Calculated properties

PBE0-D3(BJ) gives the gas-phase reaction PCl2(NEtMe) → PCl2 + NEtMe a P-L bond length in the reactant (L = leaving ligand, bound through N) of 1.653 Å, a total WMBO to the leaving ligand of 1.04, a relaxed stretching force constant of the bond being broken of 449 N/m, a QTAIM charge of the leaving ligand in the reactant of -0.64 e and an electronic dissociation energy with fragments kept at their geometries in the reactant of 321 kJ/mol.